Calculated properties

Calculations on AgCu₂ in Immm with HSE06 yield a density of states N(E) averaged over approximately EF ± 0.2 eV of 0.221 states/eV per atom and an average electron speed at the Fermi level of 12.73 10⁵ m/s.
With rev-vdW-DF2, we obtain for Sr₂Rh in Fm-3m (remark: doubtful: the average over energy may be far from the value at the Fermi level itself, and can even change the other way) a density of states N(E) averaged over approximately EF ± 0.2 eV of 0.955 states/eV per atom.
Calculations on Ba2ZnGa in P4/mmm with mBEEF yield a density of states N(E) averaged over approximately EF ± 0.2 eV of 0.751 states/eV per atom and an average electron speed at the Fermi level of 4.098 10⁵ m/s.
Calculations on GaAlNAs in R3m (+2.4% shear strain between [0001] and [11-20]) with AM05 yield a density of states N(E) averaged over approximately EF ± 0.2 eV of 0.159 states/eV per atom and an average electron speed at the Fermi level of 5.165 10⁵ m/s.
With LDA, we obtain for Ti₃S₅Se in R3 a density of states N(E) averaged over approximately EF ± 0.2 eV of 0.252 states/eV per atom.
With HISS, we obtain for Nb2B in R3m a density of states N(E) averaged over approximately EF ± 0.2 eV of 0.466 states/eV per atom.
With PBEsol, we obtain for Sc₂ZnIn in Fm-3m a density of states N(E) averaged over approximately EF ± 0.2 eV of 0.797 states/eV per atom, an average electron speed at the Fermi level of 2.623 10⁵ m/s, a directionally averaged bare plasma frequency of 2.953 eV and a bulk resistivity × MFP, directional mean of 17.49 10⁻¹⁶ Ω m².
Calculations on Hf₂CrRh in P4/mmm with r²SCAN+rVV10 yield a density of states N(E) averaged over approximately EF ± 0.2 eV of 0.540 states/eV per atom, an average electron speed at the Fermi level of 3.807 10⁵ m/s, a spin polarization near EF of -49.60 % and a maximum local spin moment of 1.754 μB.
With PBEsol+SOC, we obtain for AlGa3N2As2 in P3m1 a density of states N(E) averaged over approximately EF ± 0.2 eV of 0.081 states/eV per atom.
With r2SCAN, we obtain for Ta₂CdC in P6₃/mmc a density of states N(E) averaged over approximately EF ± 0.2 eV of 0.278 states/eV per atom.
Calculations on NbVAl in Imma with HSE06 yield a density of states N(E) averaged over approximately EF ± 0.2 eV of 0.602 states/eV per atom.
Calculations on PtNi₂Ge₄ in R-3m with HSE06 yield a density of states N(E) averaged over approximately EF ± 0.2 eV of 0.255 states/eV per atom, an arithmetic mean of the Voigt and Reuss shear moduli of 53.36 GPa, a Hill Young's modulus EH of 142.3 GPa, an elastic stiffness coefficient c11 of 202.6 GPa, an elastic stiffness coefficient c12 of 132.4 GPa and an elastic stiffness coefficient c13 of 82.16 GPa.